DFT results

Formula, Space group, Theory, Bulk modulus [GPa]
tetragonal Hf2MnRh, "P4/mmm, tetragonal", SevenNet-l3i5 (machine-learned potential), 151